Computed values

When the In–O complex (In_Si–O_i) in diamond cubic silicon (charge 0, spin 1/2, about Cs symmetry, nucleus: Si with 4 Si at 2.35 to 2.36 Å, 7.47 Å from the atom with the most spin) is calculated with PBEsol on HSE06 geometries, the spin density integrated over the atom's Voronoi cell is 0.027 electrons.